{"formula": "CsNaMg2Bi2", "sg": "P4mm", "xc": "HSE", "calculated band gap [eV]": 0.70}
{"formula": "Cu2CdSnTe4", "sg": "I-42m", "xc": "HSE", "calculated band gap [eV]": 0.66}
{"formula": "LuBr2Cl", "sg": "P1", "case": "on the lattice of InBr2Cl", "xc": "rVV10", "calculated band gap [eV]": 3.71}
{"formula": "NiAuCo", "sg": "#107", "xc": "r2SCAN+SOC", "calculated band gap [eV]": 0.00}
{"formula": "BaSrTe2", "sg": "P4/mmm", "case": "at 3 GPa", "xc": "HSE", "calculated band gap [eV]": 2.20}
{"formula": "Cs2SeN2", "sg": "R-3m", "xc": "DD-RSH-CAM", "calculated band gap [eV]": 2.91}
{"formula": "IrLa2Ca", "sg": "#160", "xc": "HSE", "calculated band gap [eV]": 0.00}
{"formula": "LaO2", "sg": "#38", "xc": "AM05", "calculated band gap [eV]": 2.35}
{"formula": "VTe2", "sg": "#164", "xc": "PBEsol+DMFT", "calculated band gap [eV]": 0.00}
{"formula": "BN", "sg": "#42", "case": "under biaxial strain of -2% in the (010) plane", "xc": "DFT-LDA", "calculated band gap [eV]": 3.32, "expt.": "unstrained BN (adamantine): band gap 6.5 eV (300 K)"}
{"formula": "Cd3ZnSSe2Te", "sg": "#8", "case": "+3% uniaxial deformation along [010]", "xc": "HSE03", "calculated band gap [eV]": 1.30}
{"formula": "In2BP3", "sg": "#119", "case": "under biaxial strain of -1.5% in the (001) plane", "xc": "HSE", "calculated band gap [eV]": 1.07}